nickelous oxide in P3m1, #156; PBEsol; magnetic moment per atom: 0.86 μB/atom
TiRhCo2 in I4/mmm, #139, under 4.5 GPa; PBEsol; minimum optical phonon frequency ω_min at the Γ point (imaginary modes negative): 161.6 1/cm
Zr6Al2GaC3 in C2/m, #12; HSE03; calculated band gap: 0.00 eV
TaNb2C2 in Immm, on the lattice of ZrNb2C2; HSE06; density of states within about 0.2 eV of the Fermi energy: 0.367 states/eV per atom
TlHF2 in R-3m, #166, -0.5% uniaxial strain parallel to [0001]; HSE06; calculated band gap: 4.83 eV
Cd5NiO6 in C2/m; PBEsol+SOC; density of states within about 0.4 eV of the Fermi energy: 0.401 states/eV per atom; largest local spin magnetic moment μ_spin: 1.504 Bohr magnetons; maximum on-site orbital magnetic moment (absolute value): 0.157 Bohr magnetons
Ba3Lu2S6 in I4/mmm, #139; r2SCAN-L; cell volume per atom: 29.1 Å³/atom
TiPtCu4 in F-43m; r2SCAN+SOC; formation energy: -0.30 eV/atom
Z-phase TaCrN in P4/nmm, #129; OFR2; density of states within about 0.2 eV of the Fermi energy: 0.355 states/eV per atom
Zr6PtSi2 in P-62m, #189; PBEsol; cell volume per atom: 19.4 Å³/atom
CaB2Te4 in Cccm, #66; HSE06; calculated band gap: 0.73 eV
ordered In0.75Ga0.25P0.75As0.25 in Amm2, #38, ε_biax = +1% in the (001) plane; HSE06; lattice parameter along the a axis: 4.176 angstrom; unit cell dimension b: 8.338 angstrom; unit-cell parameter c: 11.59 angstrom; theoretical density: 4.789 g/cm3; mean distance to the closest neighbouring atom: 2.483 angstrom; smallest first-neighbour distance of gallium: 2.407 angstrom
ZrPdGa in P-6m2, #187; r2SCAN; average Fermi velocity: 4.326 10⁵ m/s; Drude ħω_p (rms average over x, y and z): 5.155 eV; intraband plasma energy for polarisation parallel to the basal plane: 3.623 eV; ħω_p,c: 7.312 eV; orientationally averaged ρλ figure of merit: 9.831 10⁻¹⁶ Ω m²; ab-plane ρ × λ: 19.35 10⁻¹⁶ Ω m²
ordered Cd0.25Hg0.25Zn0.5S in Cm, #8; r2SCAN; CBM effective mass: 0.15 mₑ
ZrTi2Ru3 in P4/mmm, #123; HSE06; density of states within about 0.2 eV of the Fermi energy: 0.193 states/eV per atom; Voigt–Reuss–Hill shear modulus: 117.6 GPa; VRH Young's modulus: 300.6 GPa; elastic modulus C11: 452.8 GPa; elastic modulus C12: 104.2 GPa; elastic modulus C13: 116.0 GPa
Ag2Al in P-62m; rev-vdW-DF2; formation energy: -0.09 eV/atom